{"compound": "SrMgPH", "space_group": "P-6m2, No. 187", "method": "DFT (PBEsol)", "volume [Å^3/atom]": 18}
{"compound": "BaLaLuO2", "space_group": "Pmmn", "system": "2 + 2 superlattice", "method": "DFT (r2SCAN)", "volume [Å^3/atom]": 31}
{"compound": "Al2SeSCl2", "space_group": "Pm, No. 6", "method": "r2SCAN+D3(BJ)", "volume [Å^3/atom]": 24}
{"compound": "Zn2In2As2SeS", "space_group": "Pm, No. 6", "system": "superlattice with a 1 + 1 repeat", "method": "DFT (PBEsol)", "volume [Å^3/atom]": 25}
{"compound": "V2SnSb", "space_group": "Pmmm, No. 47", "system": "superlattice with a 1 + 1 repeat", "method": "DFT (r2SCAN)", "volume [Å^3/atom]": 19}
{"compound": "TlCuO2", "space_group": "P6_3/mmc, No. 194", "method": "DFT (PBEsol)", "volume [Å^3/atom]": 15}
{"compound": "Ag2Ga", "space_group": "Cmcm, No. 63", "method": "DFT (r2SCAN)", "volume [Å^3/atom]": 17}
{"compound": "BaSr2TeS2", "space_group": "Cc", "method": "DFT (PBEsol)", "volume [Å^3/atom]": 32}
{"compound": "Sr2Y2O4IBr", "space_group": "P4mm, No. 99", "system": "superlattice with a 2 + 2 repeat", "method": "MACE-MPA-0 (machine-learned potential)", "volume [Å^3/atom]": 23}
{"compound": "PtZn3", "space_group": "I4/mmm", "method": "DFT (r2SCAN)", "volume [Å^3/atom]": 14}
{"compound": "PtRhIn4", "space_group": "P4/mmm, No. 123", "system": "superlattice with a 1 + 1 repeat", "method": "DFT (PBEsol)", "volume [Å^3/atom]": 21}
{"compound": "Cu4TiGeS6", "space_group": "Cm, No. 8", "method": "DFT (r2SCAN)", "volume [Å^3/atom]": 18}